Q: What does HSE06 give for Lu2Si2O7 [C2/m] (+3.38% shear strain between [001] and [010])?
A: The electron band mass is 0.47 m0.